Simulation summary

We ran r2SCAN with independent particles and HSE06's gap on SbAs9Cl26 in P1 (gap: HSE06, wavelength: 589, thickness: 500) and found that its linear absorption coefficient at a wavelength of 589 nm is 0.00 per μm, its theoretical maximum solar cell efficiency for a film 500 nm thick is 13.8 % and its independent-particle electronic dielectric constant is 3.88.
We ran r2SCAN with independent particles and G0W0's gap on Ta₂O₃Cl₃ in P4/mmm (gap: G0W0, wavelength: 589, thickness: 500) and found that its linear absorption coefficient at a wavelength of 589 nm is 0.00 per μm, its theoretical maximum solar cell efficiency for a film 500 nm thick is 3.3 % and its independent-particle electronic dielectric constant is 3.00.